Simulation summary

When a Ga atom (bonded to 4 O; 3.86 Å from the defect) at an O vacancy (charge 0; the missing O was bonded to 1 In, 1 Ga and 1 Zn; nearest metals In at 1.5 Å, Zn at 1.7 Å, Ga at 2.7 Å, Zn at 2.9 Å and Zn at 3.5 Å) in amorphous InGaZnO₄ with a low mass density of 4.75 g cm⁻³ is calculated with HSE06 on r²SCAN geometries (remark: such values missed their lab check; a learned potential made the glass; includes a lasting rearrangement of the glass), the ⁷¹Ga quadrupolar coupling constant C_Q is -18.3 MHz.